## FeCo (100) in Fd-3m
DFT-r2SCAN results
surface energy: 2.8 J/m2

## ordered Cd0.75Zn0.25Se (310) in P-43m
r²SCAN+rVV10 results
remark: perhaps lowered by a distortion
surface energy: 0.6 J/m2

## CoPd in P4/mmm, (101) surface
DFT-r2SCAN results
surface energy: 1.7 J/m2

## Bi2MgS4 (310) in Fd-3m
r²SCAN+rVV10 results
surface energy: 0.5 J/m2

## Zn3Se2S (010) in Cc
DFT-r2SCAN results
surface energy: 0.5 J/m2

## manganese(III) oxychloride (MnOCl) in P2_1/m, (001) surface
r²SCAN+rVV10 results
surface energy: 0.1 J/m2

## HoOs2 in P63/mmc, (21-30) surface
DFT-r2SCAN results
surface energy: 2.4 J/m2

## Ca3Bi2O (101) in Pbam
DFT-r2SCAN results
surface energy: 0.6 J/m2

## CaTi2O4 (110) in Cmcm
DFT-PBEsol results
surface energy: 1.4 J/m2

## Mn2Fe4GeSi in R-3m, (01-15) surface
DFT-r2SCAN results
surface energy: 2.0 J/m2

## LaCo8Si5 (100) in I4/mcm
DFT-r2SCAN results
surface energy: 2.1 J/m2

## Ba2CaPt4Bi4 (001) in Immm
DFT-r2SCAN results
surface energy: 0.7 J/m2